| Formula | Space group | Functional | Remark | ΔH_f [eV per atom] |
|---|---|---|---|---|
| MgRhAl | P-62m, #189 | r2SCAN meta-GGA | - | -0.61 |
| Ni3GaSi2 | P6/mmm, #191 | RPA@r2SCAN | - | -0.39 |
| Mo2CSi | Pmm2, #25 | rMS-RPBEl | - | 0.04 |
| Mn3FeAl6 | Amm2, #38 | r2SCAN meta-GGA | doubtful: it relaxed to a cell whose proportions differ from the given one's by over 8% | -0.21 |
| BaCaAu2P2 | P-3m1, #164 | DFT-LDA | doubtful: it includes the strain energy of another functional's geometry | -0.94 |
| Z-phase TaCrN | P4/nmm | DFT (PBEsol) | - | -0.90 |
| MgSn5Te6 | C2/m, #12 | PET-OMat-S (machine-learned potential) | - | -0.38 |
| CdZnGe2Bi4 | I-4, #82 | DFT (PBEsol) | - | 0.19 |
| Y2CuAl | Fm-3m, #225 | DFT (PBEsol) | - | -0.29 |
| Co4AlInGaGe | Pmm2, #25 | r2SCAN meta-GGA | - | -0.08 |
| Y2PtAg | Amm2, #38 | PET-OMat-S (machine-learned potential) | - | -0.81 |
| La3FeSn | P4mm, #99 | PET-OMat-S (machine-learned potential) | - | -0.36 |